According to LDA, CaMg3Mo4O16 [C2] (remark: doubtful: it includes the strain energy of another functional's geometry) has a ΔH_mix relative to MgMoO4 (P2/c) and CaMoO4 (P2/c) of 15.29 meV/atom.

At the PBEsol level, a nitrogen substitutional on oxygen (10-fold site) in rhombohedral USrO4 (1 in 16) shows a total spin moment per cell of 1 μB and a largest local spin magnetic moment μ_spin of 0.602 μB.

According to r2SCAN, a tin substitutional on germanium in orthorhombic Cu2GeS3 [Imm2] (1 in 5) has an average DOS within approximately ±0.4 eV of the Fermi level of 0.104 states/eV per atom.

At the HSE06 level, Li14MnCuO9 [P3] (remark: doubtful: it includes the strain energy of another functional's geometry) shows a ΔEf of -1.73 eV per atom.